RbMgSbI6 (P312); PET-OMat-S (machine-learned potential); ΔH_f: -0.98 eV/atom
TlCdRhCl6 (P312), -0.5% biaxial strain in the (10-10) plane; hybrid DFT (HSE06); theoretical E_gap: 3.26 eV
AuSnBi (F-43m); hybrid DFT (HSE06) (remark: doubtful: it includes the strain energy of another functional's geometry); ΔH_f: -0.01 eV/atom
Cs4Na4Po3Te (I4mm); DFT-PBEsol; bulk modulus K: 15 GPa
TiPdAuIn (F-43m); hybrid DFT (HSE06); mean atomic volume: 17.1 Å³/atom
alpha-germanium(II) telluride (R3m); DFT-PBEsol; softest optical mode frequency at q = 0 (negative if unstable): 75.70 cm^-1
RhZn2Ga (P4/mmm), on the lattice of RhCu2Ga; SCAN; theoretical E_gap: 0.00 eV
LuCuO2 (R-3m), +2% biaxial strain in the (10-10) plane, other dimensions held; MS0; strain energy E_s: 10.29 meV/atom; average in-plane stress (σ_xx + σ_yy)/2 (tensile > 0): 6.845 GPa
TiTa2CN2 (P-3m1); PET-OMAD-S (machine-learned potential); ΔH_f: -1.27 eV/atom
NbNiGe (P63mc), on the lattice of ZrNiGe; WC; N(E) within ~0.2 eV of E_F: 0.674 states/eV per atom
CdGa2HfO6 (P-3m1); rVV10 (remark: without LO-TO splitting); top zone-centre optical mode: 740 cm^-1
Ta2WMoP4 (Pmm2); MACE-MPA-0 (machine-learned potential); bulk modulus K: 219 GPa
HfZrSnSe6 (P312); optB88-vdW; ΔH_f: -1.00 eV/atom
Zn2Cd2Se2TeS (P1); DFT-PBEsol (remark: doubtful); low-frequency dielectric constant: 11.2
NaGaGe (P6_3/mmc); hybrid DFT (HSE06); ΔH_f: -0.17 eV/atom
TiIr2Ga (Fm-3m); DFT-PBEsol; ΔH_f: -0.67 eV/atom